Calculated properties

PdPtZn6 (P4/mmm) was studied in r2SCAN meta-GGA, where its net spin moment equals 0.0 μB per atom. Within HSE06 hybrid DFT, RbCu3Se2 (#164) is found to have a net spin moment of 0.0 μB per atom. InHfCl4F (#12) was studied in r2SCAN+rVV10, where its net spin moment equals 0.0 μB per atom. Within r2SCAN meta-GGA, Ni3PdBe4 (#229) (remark: the magnetic order is undecided) is found to have a net spin moment of 0.1 μB per atom. C3N3Cl3 (#15) was studied in HSE06+D3, where its net spin moment equals 0.0 μB per atom. In the lab, HoFeO3 (Pnma) shows a saturation moment per atom of 0.0082 μB (orthoferrite, in a saturating field, weak ferromagnetic moment of canted antiferromagnet). Within r2SCAN meta-GGA, HoFeO3 perovskite (remark: 4f moments left out) is found to have a net spin moment of 0.0 μB per atom. Within r2SCAN meta-GGA, MgPd4Ga3 (Im-3m) is found to have a net spin moment of 0.0 μB per atom. AgCd2NbF6 (#162) was studied in vdW-DF3-opt2, where its net spin moment equals 0.0 μB per atom. Within r2SCAN meta-GGA, BaNb3O7 (#119) is found to have a net spin moment of 0.0 μB per atom. LiGaO2 (#122) was studied in r2SCAN meta-GGA, where its net spin moment equals 0.0 μB per atom. Within r2SCAN+D3, BaGaSiH (#156) is found to have a net spin moment of 0.0 μB per atom. Within r2SCAN meta-GGA, In3AsSe3 (#25) is found to have a net spin moment of 0.0 μB per atom. TiMoRe2 (#225) was studied in r2SCAN meta-GGA, where its net spin moment equals 0.0 μB per atom. Within r2SCAN meta-GGA, MnCuAl2 (#123) is found to have a net spin moment of 0.0 μB per atom. Within GGA-PBEsol, Hf3GeO8 (#121) is found to have a net spin moment of 0.0 μB per atom. Within r2SCAN meta-GGA, LuInS2 (R-3m) is found to have a net spin moment of 0.0 μB per atom. Within GGA-PBEsol, NaLiCu2O4 (P-1) is found to have a net spin moment of 0.0 μB per atom. SO2 (#41) was studied in r2SCAN+rVV10, where its net spin moment equals 0.0 μB per atom. KMo3O9 (#8) was studied in r2SCAN+rVV10, where its net spin moment equals 0.0 μB per atom. Within r2SCAN+U, LiCo2O4 (P2/m) is found to have a net spin moment of 0.0 μB per atom. Zr5C3S (P63mc) was studied in r2SCAN meta-GGA, where its net spin moment equals 0.0 μB per atom. Within r2SCAN+D4, NbSeBr (#12) is found to have a net spin moment of 0.0 μB per atom. Within r2SCAN meta-GGA, LiBS4 (#15) is found to have a net spin moment of 0.0 μB per atom. Within r2SCAN+D4, GaPH3Cl (#8) is found to have a net spin moment of 0.0 μB per atom.